* PdAu2Zn2 (R-3m), (0001) surface, 9.5 Å film: MS0 (remark: doubtful) workfunction 4.61 eV